VRuAuZn [F-43m]; PBEsol+DMFT; theoretical bandgap: 0.00 eV
In2Sc3N5 [R3m]; SCAN0; theoretical bandgap: 3.38 eV
RbNaZnS2 [C2/c], +5.4% shear strain between [010] and [100]; DFT-PBEsol; theoretical bandgap: 2.25 eV
intermetallic CuTaAl6 [No. 123], in the TiTaAl6 lattice; PBEsol+SOC; theoretical bandgap: 0.00 eV